DFT results

* SrCaMgSbAs (No. 36), Sb-121 Moessbauer spectrometry: r²SCAN+rVV10 δ(Sb) relative to InSb 1.50 mm/s, quadrupole coupling eQV_zz at the Sb site -3.49 mm/s, principal component of the electric field gradient at the antimony site 7.97 ×10²¹ V/m², quadrupole asymmetry parameter for antimony 0.48
* Y5Sb2Te2 (No. 64), Sb-121 Moessbauer spectrometry: r²SCAN+rVV10 δ(Sb) relative to InSb 1.69 mm/s, quadrupole coupling eQV_zz at the Sb site 1.81 mm/s, principal component of the electric field gradient at the antimony site -4.12 ×10²¹ V/m², quadrupole asymmetry parameter for antimony 0.16
* BiSb (R3m), 121Sb Mössbauer spectrum: r²SCAN+rVV10 δ(Sb) relative to InSb -2.01 mm/s, quadrupole coupling eQV_zz at the Sb site 2.47 mm/s, principal component of the electric field gradient at the antimony site -5.62 ×10²¹ V/m², quadrupole asymmetry parameter for antimony 0.00
* CaGaSb (No. 62), Sb-121 Moessbauer spectrometry: r²SCAN+rVV10 δ(Sb) relative to InSb 0.89 mm/s, quadrupole coupling eQV_zz at the Sb site 8.23 mm/s, principal component of the electric field gradient at the antimony site -18.8 ×10²¹ V/m², quadrupole asymmetry parameter for antimony 0.29
* TbZrSb (No. 139), Sb-121 Moessbauer spectrometry: r²SCAN+rVV10 δ(Sb) relative to InSb 2.08 mm/s, quadrupole coupling eQV_zz at the Sb site -0.96 mm/s, principal component of the electric field gradient at the antimony site 2.19 ×10²¹ V/m², quadrupole asymmetry parameter for antimony 0.00
* Zr4CSb2As (No. 164), Sb-121 Moessbauer spectrometry: DFT-r2SCAN δ(Sb) relative to InSb 1.19 mm/s, quadrupole coupling eQV_zz at the Sb site 3.29 mm/s, principal component of the electric field gradient at the antimony site -7.51 ×10²¹ V/m², quadrupole asymmetry parameter for antimony 0.00
* TiNi7Sb2As2 (I4/mmm), 121Sb Mössbauer spectrum: DFT-r2SCAN δ(Sb) relative to InSb -0.57 mm/s, quadrupole coupling eQV_zz at the Sb site -1.57 mm/s, principal component of the electric field gradient at the antimony site 3.58 ×10²¹ V/m², quadrupole asymmetry parameter for antimony 0.00
* La6Sb2As3Te (No. 12), Sb-121 Moessbauer spectrometry: r²SCAN+rVV10 δ(Sb) relative to InSb 1.06 mm/s, quadrupole coupling eQV_zz at the Sb site -0.28 mm/s, principal component of the electric field gradient at the antimony site 0.65 ×10²¹ V/m², quadrupole asymmetry parameter for antimony 0.22
* FeGeSbO6 (P42nm), 121Sb Mössbauer spectrum: DFT-r2SCAN δ(Sb) relative to InSb 8.20 mm/s, quadrupole coupling eQV_zz at the Sb site 2.21 mm/s, principal component of the electric field gradient at the antimony site -5.05 ×10²¹ V/m², quadrupole asymmetry parameter for antimony 0.10
* Ni5Ga2Sb (No. 139), Sb-121 Moessbauer spectrometry: DFT-r2SCAN δ(Sb) relative to InSb 2.91 mm/s, quadrupole coupling eQV_zz at the Sb site -1.78 mm/s, principal component of the electric field gradient at the antimony site 4.05 ×10²¹ V/m², quadrupole asymmetry parameter for antimony 0.00
* Pd3Bi2Sb2 (No. 12), Sb-121 Moessbauer spectrometry: DFT-r2SCAN δ(Sb) relative to InSb -1.04 mm/s, quadrupole coupling eQV_zz at the Sb site -6.23 mm/s, principal component of the electric field gradient at the antimony site 14.2 ×10²¹ V/m², quadrupole asymmetry parameter for antimony 0.92
* SbPO4 (No. 11), Sb-121 Moessbauer spectrometry: r²SCAN+rVV10 δ(Sb) relative to InSb -6.80 mm/s, quadrupole coupling eQV_zz at the Sb site 15.24 mm/s, principal component of the electric field gradient at the antimony site -34.8 ×10²¹ V/m², quadrupole asymmetry parameter for antimony 0.01
* Sc2SbO (No. 59), Sb-121 Moessbauer spectrometry: DFT-r2SCAN δ(Sb) relative to InSb 1.61 mm/s, quadrupole coupling eQV_zz at the Sb site -0.11 mm/s
* PtAgSb (F-43m), 121Sb Mössbauer spectrum: DFT-r2SCAN δ(Sb) relative to InSb -0.12 mm/s, quadrupole coupling eQV_zz at the Sb site 0.00 mm/s
* PbTaSbO6 (No. 163), Sb-121 Moessbauer spectrometry: DFT-r2SCAN δ(Sb) relative to InSb 7.97 mm/s, quadrupole coupling eQV_zz at the Sb site -0.66 mm/s, principal component of the electric field gradient at the antimony site 1.51 ×10²¹ V/m², quadrupole asymmetry parameter for antimony 0.00
* Th6PdSb2 (No. 189), Sb-121 Moessbauer spectrometry: r²SCAN+rVV10 δ(Sb) relative to InSb 1.42 mm/s, quadrupole coupling eQV_zz at the Sb site 0.80 mm/s, principal component of the electric field gradient at the antimony site -1.82 ×10²¹ V/m², quadrupole asymmetry parameter for antimony 0.00
* NbV5Sb2 (P-4m2), 121Sb Mössbauer spectrum: DFT-r2SCAN δ(Sb) relative to InSb 3.49 mm/s, quadrupole coupling eQV_zz at the Sb site 1.46 mm/s, principal component of the electric field gradient at the antimony site -3.32 ×10²¹ V/m², quadrupole asymmetry parameter for antimony 0.15
* SrPdSnSb (Cmcm), 121Sb Mössbauer spectrum: r²SCAN+rVV10 δ(Sb) relative to InSb -0.48 mm/s, quadrupole coupling eQV_zz at the Sb site -11.91 mm/s, principal component of the electric field gradient at the antimony site 27.2 ×10²¹ V/m², quadrupole asymmetry parameter for antimony 0.84
* Pd15Zn4Sb (No. 123), Sb-121 Moessbauer spectrometry: DFT-r2SCAN δ(Sb) relative to InSb 0.26 mm/s, quadrupole coupling eQV_zz at the Sb site -0.83 mm/s, principal component of the electric field gradient at the antimony site 1.90 ×10²¹ V/m², quadrupole asymmetry parameter for antimony 0.00
* Ti4ZnSbN2 (No. 187), Sb-121 Moessbauer spectrometry: DFT-r2SCAN δ(Sb) relative to InSb 0.20 mm/s, quadrupole coupling eQV_zz at the Sb site 9.35 mm/s, principal component of the electric field gradient at the antimony site -21.3 ×10²¹ V/m², quadrupole asymmetry parameter for antimony 0.00
* La3Rh4Bi2Sb2 (No. 164), Sb-121 Moessbauer spectrometry: DFT-r2SCAN δ(Sb) relative to InSb 1.52 mm/s, quadrupole coupling eQV_zz at the Sb site -3.36 mm/s, principal component of the electric field gradient at the antimony site 7.65 ×10²¹ V/m², quadrupole asymmetry parameter for antimony 0.00
* AcNiSbH (No. 156), Sb-121 Moessbauer spectrometry: DFT-r2SCAN δ(Sb) relative to InSb 1.82 mm/s, quadrupole coupling eQV_zz at the Sb site 0.62 mm/s, principal component of the electric field gradient at the antimony site -1.41 ×10²¹ V/m², quadrupole asymmetry parameter for antimony 0.00
* La5Sb2As2 (Cmce), 121Sb Mössbauer spectrum: r²SCAN+rVV10 δ(Sb) relative to InSb 1.15 mm/s, quadrupole coupling eQV_zz at the Sb site 3.30 mm/s, principal component of the electric field gradient at the antimony site -7.53 ×10²¹ V/m², quadrupole asymmetry parameter for antimony 0.85
* RuSbTe (No. 31), Sb-121 Moessbauer spectrometry: DFT-r2SCAN δ(Sb) relative to InSb -0.36 mm/s, quadrupole coupling eQV_zz at the Sb site 12.92 mm/s, principal component of the electric field gradient at the antimony site -29.5 ×10²¹ V/m², quadrupole asymmetry parameter for antimony 0.72